Computed values

## MnGaAlSe4 (I-4)
r2SCAN+rVV10 results
elastic constant (C16): 1.5 GPa

## Y11Au4In9 (Cmmm)
r2SCAN results
states at the Fermi level: 0.51 per eV per atom